First-principles data

Q: What does revPBE give for 2H-SiC (space group P63mc) (started as wurtzite) (remark: doubtful: it includes the strain energy of another functional's geometry)?
A: The energy relative to the P3m1 structure is 3.53 meV/atom.